Simulation summary

Ta3TiC4, (11-20) film, about 8 Å thick ({110} on the underlying cubic axes)
functional: EV93
density of electronic states g(E) within roughly 0.2 eV on either side of the Fermi level: 0.337 states/eV per atom